Calculated properties

methylated amorphous SiO2 (a model of SiOCH), with 2.8 Si-CH3 and 1.4 OH per nm², carrying the product of O-H* + Ru(dmbd)(CO)3 → O-Ru(CO)3(dmbd·H)*, H2 adsorbed, 1.45 nm² surface unit cell by r2SCAN+rVV10 (remark: one patch of a glass that a learned potential made; the slab may have a lower form) → change in the cell's dipole moment on adsorption (positive if its positive end points outward) 0.01 e Å, ZPE correction to the adsorption energy 0.05 eV, harmonic ΔS of adsorption at 250 °C and 1 bar -68 J/(mol K)
intermediate of the gas-phase ligand exchange Rh(cod)Cp + AlH3 → RhH(cod) + AlH2Cp, singlet, with both the old and the new bonds; cod: 1,5-cyclooctadiene by ωB97X-D3(BJ) → r_Al–C (bond formed during the reaction) 2.12 Å, MBO(Al–C) for the bond formed during the reaction 0.84
reaction Co(CH2CHCH2)(CO)3(g) + 2 SiH3N(CH3)2(g) → CoSi2(s) + 2 CH3NCH2(g) + 3/2 C2H2(g) + 3 CO(g) + 5 H2(g) by ωB97M-V with measured sublimation enthalpies and rev-vdW-DF2's formation energy of the solid (remark: this method missed its lab check) → 298 K reaction enthalpy 4.23 eV
a-InGaZnO (In:Ga:Zn = 1:3:6), Ga atom (neighbours O at 1.85, 1.86, 1.87 and 1.91 Å; nearest metal Zn at 2.83 Å; 4.55 Å from the defect) at an O vacancy (charge +1; the missing O was bonded to 1 In, 1 Ga and 2 Zn; nearest metals Zn at 1.8 Å, Zn at 1.9 Å, Ga at 2.3 Å, In at 2.5 Å and Zn at 2.8 Å) by LAK on r2SCAN geometries (remark: not checked against measurements; a learned potential made the glass; the isotropic part lacks core polarization; this form is never the stable one in HSE06) → ⁶⁹Ga isotropic hyperfine coupling constant 44.8 MHz, ⁶⁹Ga principal hyperfine coupling (smallest in magnitude) 42.8 MHz, ⁶⁹Ga HFC tensor principal value of intermediate magnitude 43.2 MHz, ⁶⁹Ga hyperfine principal value (largest in magnitude) 48.4 MHz
one Zn atom filling a monovacancy 2.5 Å beneath the Mo(111) surface by rev-vdW-DF2 → height of the zinc atom over the uppermost atoms of the pristine surface -2.52 Å, shift of Zn from its lattice site 0.07 Å, shortest Zn–Mo distance 2.62 Å, partial charge on Zn from Bader analysis -0.10 e, Δr_max (host atoms) 0.10 Å
amorphous Al2O3 with 7.2 OH per nm², reaction Ru(tmm)(CO)3 → Ru(tmm)(CO)2* + CO (Ru(tmm)(CO)3 = tricarbonyl(trimethylenemethane)ruthenium) at a full inhibitor layer of aniline (bound by aniline + OH* → C6H6N* + H2O; 4.5 per nm²), 1.11 nm² cell, gas at 10 Pa by transition-state theory on optB88-vdW//r2SCAN+rVV10 (remark: not checked against measurements; a surface atom is drawn up, over an unknown barrier; from a constrained structure, not a true saddle; one patch of a glass that a learned potential made; the slab has a lower form; with estimated vibrations) → Arrhenius activation energy of the surface reaction starting from the adsorbed state at 250 °C 6.40 eV, log10 k_fwd (k_fwd in s⁻¹, adsorbed reactant) at 250 °C -48.3, log10 of the reaction probability at 250 °C -61.0
monoclinic ZrO2 in P21/c, interstitial H next to interstitial H, charge -1, spin 1/2, about C1 symmetry, nucleus: Zr with 7 O at 2.04 to 2.31 Å, 4.01 Å from the atom with the most spin by DD-PBE0 on HSE06 geometries (remark: this charge is never the stable one) → integrated spin magnetization in the atom's Voronoi volume 0.023 electrons
adsorbed layer of F atoms on Al-terminated Al3Ti(110), 1.4 nm² surface supercell by rev-vdW-DF2 (remark: not checked against measurements) → integral formation energy per adsorbate at 0.7 nm⁻², referred to gaseous F2 -4.21 eV